Computed values

Formula	Space group	System	Method	Remark	Result
Zn at the Σ3 (112)[1-10] symmetric tilt grain boundary (coherent twin) in bcc W	-	substituting for W, 1.36 solute atoms per nm²	r2SCAN + Landauer transport	this method missed its lab check on pure metals' clean boundaries; the functionals differ widely on the added resistance; may not be converged	Δγ_GB (specific resistance change from the clean GB) 0.174 fΩ m²; ASR (area-specific resistance) 1.17 fΩ m²; electron reflection coefficient R (mean) 49.5 %; Landauer G/A 0.4233 ×10¹⁵ S/m²
AuCu3	#221	brittle cleavage parallel to the (111) crystallographic plane, L1₂ structure, cleaved between planes 2.16 Å apart, both faces terminated by mixed Cu–Au layers	DFT (r2SCAN)	-	bonds cut per unit area of the cleavage plane 49.7 per nm²; longitudinal elastic constant normal to the plane 263 GPa
wurtzite GaN	P63mc	Ca on Ga's site next to Mn on Ga's site, charge 0, spin 3/2, about Cs symmetry, nucleus: Ca with 4 N at 2.21 to 2.29 Å, part of the defect, 3.17 Å from the atom with the most spin	DD-PBE0 on HSE06 geometries	the isotropic part lacks core polarization	⁴³Ca Fermi contact coupling -0.71 MHz; anisotropic ⁴³Ca hyperfine constant b (A∥ = a + 2b) 0.08 MHz
amorphous In-Ga oxide (In:Ga = 1:2)	-	O atom (bonded to 1 In and 2 Ga; 3.93 Å from the defect) at interstitial H (charge -1; as H on metal; nearest metals In at 1.8 Å, In at 2.0 Å, Ga at 2.7 Å, Ga at 2.9 Å and Ga at 3.0 Å)	LAK on r2SCAN geometries	such values missed their lab check; a learned potential made the glass; usually not the lowest form at this charge	¹⁷O NMR quadrupolar coupling parameter C_Q -5.00 MHz
t-zirconia	-	point defect Li_Zr	DFT (r2SCAN)	the spin is unsure	number of singly occupied orbitals in the +3 charge state 2; number of singly occupied orbitals in the +1 charge state 0.0; number of singly occupied orbitals in the 0 charge state 1
hafnium carbide	#225	Hf vacancy (V_Hf) diffusion, self-diffusion	DFT (r2SCAN)	not checked against measurements; a lower path may be missing; activation energies built on it missed their lab check	migration barrier in all three dimensions 4.93 eV
Hf substituting for one Si atom at a depth of 1.6 Å in Ni/Si-terminated NiSi(010)	-	lattice constants ordered b < a < c	r2SCAN+rVV10 on rescaled rev-vdW-DF2 geometries	the same calculation in rev-vdW-DF2 missed its lab check on pure metals; metastable, as a structure with a displaced host atom lies lower	E_sub (Hf replacing Si, solid Hf and Si as references) 0.36 eV; segregation energy ΔE_seg referenced to a like site 5.0 Å beneath the surface (negative values favour this site) -0.46 eV
cubic indium phosphide	#216	point defect Ga_i, in the lowest-lying minimum on its diffusion path	DFT (r2SCAN)	this method missed its lab check	charge-state +1 relaxation volume, Fermi level pinned to the valence band edge 21.6 Å³; relaxation volume in charge state +1 with the Fermi level at the conduction band minimum 35.3 Å³
GaEt3 adsorbed on Si(111), with one Cl on each top Si atom	-	not dissociated, surface concentration 0.87E14 cm-2	RPBE-D3//r2SCAN+rVV10	not checked against measurements	energy of adsorption, negative when adsorption is favorable -0.48 eV
a-InGaZnO4	-	In atom (bonded to 6 O; 3.56 Å from the defect) at an O vacancy with one H 2.3 Å away (charge +1; as H on metal; the missing O was bonded to 1 In, 1 Ga and 2 Zn; the metals nearest to the vacant site are Ga at 2.0 Å, Zn at 2.2 Å, Zn at 2.4 Å, In at 3.0 Å and Ga at 3.1 Å)	DFT (r2SCAN)	not checked against measurements; a learned potential made the glass; without the cell's charged background, about 0.2 eV higher per unit of positive charge; with the core hole its sign may differ	In 1s XPS binding energy shift (initial-state approximation) referenced to the mean of all In sites in the defect-free film -0.15 eV; change in the atom's initial-state In 1s binding energy on introducing the defect -0.09 eV
Ta(N(CH3)2) adsorbed on Al-terminated Al3Ta(110) precovered with 17.2 Al per nm²	-	supercell area of 1.4 nm²	rev-vdW-DF2	the surface itself rearranges; an adsorbed state may be short-lived	shortest Ta–Al bond length between adsorbate and surface 2.71 Å; r(Ta–N) within the adsorbate 1.98 Å; longest carbon-nitrogen bond length in the adsorbate 1.46 Å
amorphous oxide of In and Ga in the atomic ratio 3:1	-	O atom (bonded to 3 In and 1 Ga; 3.64 Å from the defect) at an O vacancy (charge +2; the missing O was bonded to 3 In; nearest metals In at 2.2 Å, In at 2.3 Å, In at 2.4 Å, Ga at 3.6 Å and Ga at 3.8 Å)	LAK on r2SCAN geometries	such values missed their lab check; a learned potential made the glass; includes a lasting rearrangement of the glass	¹⁷O NMR quadrupolar coupling parameter C_Q 2.78 MHz
gaseous IrCp(CO)(NCMe)⁻	-	doublet, anion of: (acetonitrile)(carbonyl)(cyclopentadienyl)iridium	ωB97X-D3(BJ)	-	Hirshfeld charge on Ir 0.02 e; net Hirshfeld charge on the C₅H₅ ligand -0.32 e; charge on the carbonyl ligand from Hirshfeld population analysis -0.27 e; q_Hirsh(MeCN) -0.43 e; Hirshfeld spin population ρ_spin(Ir) 0.09; Hirshfeld spin population on the Cp ligand 0.07
α-cristobalite SiO2(101) with 4.9 single silanols per nm²	-	band of the umbrella of CH3 bonded to C (2 modes per cell) at the reacting site after the step O-HfCl3* + iPrOH → O-HfCl2(OiPr)* + HCl (earlier: HfCl4 binds at O-H and loses Cl as HCl), 1.6 nm² cell	rev-vdW-DF2	such values missed their lab check in r2SCAN+rVV10; the product may have lower forms	intensity-weighted band centre (harmonic) 1351 cm^-1
the gas-phase protolysis AlH(C2H5)2 + H2 → AlH2(C2H5) + C2H6	-	-	PBE0-D3(BJ)//ωB97X-D3(BJ)	the same calculation in ωB97M-V missed its lab check on activation energies	enthalpy barrier at 298 K with respect to the free reactants on the singlet potential energy surface 84.3 kJ/mol
trinickel silicide	#221	point defect W_Ni	optB86b-vdW on r2SCAN geometries	not checked against measurements	dissolution energy of W with elemental bulk W and Ni as reference states 1.76 eV
diamond-cubic Ge	Fd-3m	S on Ge's site next to interstitial O, at the measured lattice, charge +1, spin 1/2, about C1 symmetry, nucleus: O with 2 Ge at 1.76 to 1.80 Å, part of the defect, 3.68 Å from the atom with the most spin	r2SCAN on HSE06 geometries	in a test radical the isotropic part was over 25% off the all-electron value	¹⁷O Fermi contact term -1.80 MHz; electron–nuclear dipolar coupling constant T for ¹⁷O (A∥ = A_iso + 2T) -0.58 MHz
gaseous Cr(CO)4(OH2)	-	name: aquatetracarbonylchromium	binary-encounter-Bethe (BEB) theory on Hartree-Fock orbitals with an ωB97M-V threshold	not checked against measurements; its ionization threshold is unsure	k_ion (Maxwellian electrons, k_BT = 2 eV) 8.1e-16 m³/s; k_ion (Maxwellian electrons, k_BT = 3 eV) 4.1e-15 m³/s; k_ion (Maxwellian electrons, k_BT = 5 eV) 2e-14 m³/s; k_ion (Maxwellian electrons, k_BT = 10 eV) 1e-13 m³/s
amorphous oxide of In and Ga in the atomic ratio 2:1	-	O atom (neighbours In at 2.12 Å (which has 5 O), In at 2.13 Å (5 O), Ga at 2.20 Å (5 O), In at 2.38 Å (6 O); 2.22 Å from the defect) at an O vacancy (charge +2; the missing O was bonded to 4 In; nearest metals In at 2.2 Å, In at 2.3 Å, In at 2.3 Å, In at 2.5 Å and In at 3.6 Å)	LAK with a full core hole on r2SCAN geometries	such values missed their lab check; a learned potential made the glass	ΔE_onset (O K-edge XAS, relative to the same atom without the defect) 0.02 eV; centre-of-gravity shift of the O K-edge absorption spectrum with respect to the same atom in the defect-free cell -0.96 eV
molybdenite (molybdenum disulfide)	#194	Re_Mo–C_S complex, 2H polytype, at the measured lattice, charge 0, Cs symmetry, local vibrational mode: the 3rd highest of 3	DFT (r2SCAN)	-	ω_harm 588 cm^-1; harmonic LVM frequency (defect carbon as ¹³C instead of ¹²C) 567 cm^-1
gas-phase conversion of AlF3 to Al(CH3S)F2 via protonolysis by CH3SH with release of HF	-	-	collision-limit rate theory on ωB97M-V//ωB97X-D3(BJ)	this method missed its lab check on rates; no saddle was found, and the real rate may be far lower	log10 per-collision reaction probability (upper bound, 100 °C, high-pressure limit) -10.3; log10 per-collision reaction probability (upper bound, 200 °C, high-pressure limit) -8.2; log10 per-collision reaction probability (upper bound, 300 °C, high-pressure limit) -6.8; log10 per-collision reaction probability (upper bound, 400 °C, high-pressure limit) -5.9
TiN(111), with a full layer of NH in the places of the next N	-	Cl atom (in BCl2; bonded to B; accepting 2 H bonds from N; one of 2 alike) of the adsorbed product of the step N-H* + BCl3 → N-BCl2* + HCl, coverage 1.08 per nm²	r2SCAN ΔSCF on r2SCAN+rVV10 geometries	its lab check passed, but had no case like this; an idealized termination; the product may have lower forms; the hole is probably overscreened in this small cell	Cl 2p3/2 core-level binding energy relative to E_F (calibrated against one experimental peak) 200.28 eV
bare GaAs(110)	-	reaction H2S → SH* + H* (dissociative adsorption), 1.35 nm² cell	r2SCAN+rVV10	-	q_B(reacting Ga, TS) 0.84 e; q_B(reacting As, TS) -0.61 e; q_B(reacting S, TS) -0.34 e; q_B(reacting H, TS) 0.08 e
amorphous In-Ga-Zn oxide (In:Ga:Zn = 5:1:6)	-	O atom (neighbours Zn at 1.97 Å (which has 4 O), In at 2.20 Å (3 O), In at 2.23 Å (6 O), In at 2.41 Å (6 O); 2.62 Å from the defect) at an O vacancy (charge 0; the missing O was bonded to 1 In and 2 Zn; nearest metals In at 1.3 Å, Zn at 1.7 Å, Zn at 2.7 Å, Zn at 2.8 Å and Zn at 3.2 Å)	HSE06 on r2SCAN geometries	such values missed their lab check; a learned potential made the glass; includes a lasting rearrangement of the glass; the sign means little, as η is near 1	¹⁷O NMR quadrupolar coupling parameter C_Q 0.73 MHz; electric field gradient asymmetry parameter 0.98